Calculated properties

Sb₂S₃ [R3̄m] by r²SCAN+rVV10 -> net spin moment 0.00 μB/atom